{"formula": "tetragonal Sc4RuCo", "sg": "I422", "case": "at 4 GPa", "xc": "r²SCAN+SOC", "atomic volume [Å³ per atom]": 18.4}
{"formula": "monoclinic Pb2MgCdSn2Se6", "sg": "C2", "case": "-1.5% equibiaxial strain in (010)", "xc": "DFT (PBEsol)", "atomic volume [Å³ per atom]": 25.0}
{"formula": "tetragonal Li2RaSiSe4", "sg": "I-42m", "xc": "r2SCAN meta-GGA", "electron band mass [mₑ]": 0.42}
{"formula": "tetragonal TiCoAg", "sg": "I4mm", "case": "at 7.5 GPa", "xc": "MS-B86bl", "D(E) averaged from about 0.2 eV below to about 0.2 eV above EF [states/eV per atom]": 0.504, "avg. Fermi velocity vF [10⁵ m/s]": 2.555}
{"formula": "ScGeBiTe4", "case": "sheet", "xc": "r2SCAN meta-GGA", "remark": "doubtful", "electron affinity (EA) [eV]": 4.98}
{"formula": "rhombohedral LuGaB2O6", "sg": "R-3", "case": "+1.5% equibiaxial strain in (0001)", "xc": "r2SCAN meta-GGA", "atomic volume [Å³ per atom]": 10.1}
{"formula": "In2CuSn", "sg": "Fm-3m", "case": "at 4 GPa", "xc": "DFT-LDA", "D(E) averaged from about 0.2 eV below to about 0.2 eV above EF [states/eV per atom]": 0.522}
{"formula": "Y2H2FBr3", "sg": "P3m1", "xc": "PET-MAD-S 1.6+D3(BJ) (machine-learned potential)", "lowest optical phonon frequency at Γ (imaginary shown as negative) [cm-1]": 24.24}